Simulation summary

Compound; Symmetry; Method; Formation energy [eV per atom]
TaPtSi; Pnma; GAM; -0.9